DFT results

According to r2SCAN, platinum substituting for palladium (12-fold site) in Pd₇SnP₂ in Fmmm (sublattice concentration 1/21) has a substitutional energy of 0.2 eV. At the TM level, a slab model of the (10-11) surface of Na₂Li₂PbSb₂ (≈8-Å-thick layer with the outermost Li substituted by In, indices in the ordered crystal's lattice basis) shows an E_vac − E_CBM of 3.6 eV. According to PBEsol, In₁₀AlGaP₁₂ in Cm has an atomic volume of 24 Å³ per atom. At the optB86b-vdW level, the (10-10) LaPtPdIn surface in P6₃mc (12.0-Å-thick slab) shows a theoretical band-gap energy of 0.0 eV. According to r2SCAN, the (10-10) Sr₂Zn₆Ga₃ surface in P-62m (13.3-Å-thick slab) has a γ_surf of 0.8 J/m². At the PBEsol level, the (100) surface of BaPtPdIn2 in P4/nmm (7.1 Å film) (remark: doubtful: the cells may differ in a second way, such as a distortion that only some of them made, so their differences needn't come from the stated change) shows a γ_surf of 0.8 J/m². According to PBEsol, the (100) surface of LaAu2In2 in I4/mmm (8.7 Å film) has an average DOS within approximately ±0.2 eV of the Fermi level of 0.593 states/eV per atom. According to RS-DDH, neutral antisite mercury on the zinc sublattice (site 2 of 3) in Cd₂HgZn₃S₆ in P3m1 (supercell size: 36 atoms) has a theoretical largest eigenvalue gap in the neighborhood of the Fermi level of 1.919 eV and a theoretical electronic gap between occupied and empty levels of 1.919 eV.